[DFT-r2SCAN] orthorhombic Ge3Si5 (Cmm2): lattice constant a = 7.802 Å, lattice constant b = 7.807 Å, lattice constant c = 5.517 Å
[DFT (LDA)] trigonal Sn2GeSi (P3m1): density of states within about 0.4 eV of the Fermi level = 0.253 states/eV per atom
[DFT-PBEsol] TiN (titanium(III) nitride), (001)-oriented surface, 10.5 Å thick layer: work function = 2.96 eV; vs expt.: TiN (Fm-3m): work function = 3.75 eV
[DFT-PBE] Zn4Ge2SnSiN8 (P1): mean electronic relative permittivity = 6.226
[DFT (LDA)] monoclinic Hf2SiGeTe8 (Cm) (remark: doubtful: it includes the strain energy of another functional's geometry): energy of mixing from HfGeTe4 and HfSiTe4 in the Cmc21 structure = 0.596 meV/atom
[DFT-r2SCAN] orthorhombic Nb2Si3C5 (Imm2): formation energy = 0.07 eV/atom
[DFT (LDA)] monoclinic Ge3SSeTe (Cm), (010)-oriented surface, 6.0 Å thick layer: ionization energy = 5.26 eV
[DFT-HSE06] Si2N2O (Cmc21), (010) surface, 8.3 Å film: electron affinity = 3.07 eV